DFT results

| formula | symmetry | case | experimental value | theory | remark | ionization energy [eV] |
|---|---|---|---|---|---|---|
| BaPbSn2F8 | No. 12 | 2D sheet, 1 layer | - | rev-vdW-DF2 | - | 6.2 |
| LiGaTe2 | R3m | (11-20) surface, 8.7 Å film | - | optB86b-vdW | - | 5.4 |
| CuPt-ordered InGaSb2(11-20) surface | - | 6.8 Å film | - | PBE | - | 4.6 |
| zinc-blende HgSe(110) surface | - | 8.7 Å film | HgSe (F-43m): ionisation energy 5.8 eV (photoelectric threshold) | HSE06 | - | 5.8 |
| MgCdF4(100) surface | No. 65 | 7.0 Å film | - | PBEsol | - | 8.5 |
| SnGeO4(001) surface | No. 14 | 9.8 Å film | - | HSE06 | - | 8.6 |
| CaCl2 | - | (111)-cut slab, about 8 Å thick, with Br for the outermost Cl | - | HSE06@PBE | - | 8.3 |
| Na3Bi | Fm-3m | (110) surface, 5.4 Å film | - | MS2 | - | 3.0 |
| Janus SnSSe | P3m1 | sheet, 3 layers | - | r2SCAN | doubtful | 6.0 |
| Si3GeSn2(100) surface | No. 44 | 4.1 Å film, hydrogen-capped | - | PBE | - | 4.8 |
| Mo2S2SeTe | - | 2D sheet | - | PBE | doubtful | 4.7 |
| SnSiO4 | Cmmm | (010) surface, 13.0 Å film | - | PBEsol+D3(BJ) | - | 7.3 |
| wurtzite CdTe(11-20) surface | No. 186 | 9.4 Å film | CdTe (F-43m): ionisation energy 5.8 eV | HSE06@PBE | - | 5.9 |
| Ga2AlAsSb2(11-20) surface | No. 156 | 8.5 Å film | - | LDA | - | 5.0 |
| Mo2S3Se | Cm | sheet, 1 layer | - | r2SCAN+D3(BJ) | doubtful | 5.8 |
| Si2N2O | Cmc21 | (010) surface, 11.1 Å film | - | PBE | - | 6.6 |
| zinc-blende GaAs(110) surface | No. 216 | 12.2 Å film | ionisation energy 5.4 eV (single crystal, (110) face, cleaved surface, photoelectric yield spectra) | PBE | - | 4.9 |
| akimotoite (MgSiO3) | R-3 | (0001) surface, 13.7 Å film | - | RPBE+D3 | - | 4.7 |
| ZrAsBr | No. 156 | 2D sheet, 2 layers | - | r2SCAN | doubtful | 4.6 |
| Cd2MgS3(11-20) surface | No. 156 | 8.2 Å film | - | optB86b-vdW | - | 6.3 |
| příbramite (CuSbSe2) | - | (010) slab, 4.0 Å film | CuSbSe2 (Pnma): ionisation energy 4.88 eV (hydrazine solution-processed film) | PBE | - | 4.8 |
| InGaSSe | No. 8 | 2D sheet, 2 layers | - | HSE06@PBE | doubtful | 6.2 |
| CdTiCl6 | - | Hf-for-Ti substitution in a sheet, 1 in 4 | - | PBE | - | 7.7 |
| baddeleyite-type TiO2 | P21/c | (100) surface, 14.1 Å film | TiO2 (phase not stated): ionisation energy 7.3 eV | r2SCAN | - | 7.9 |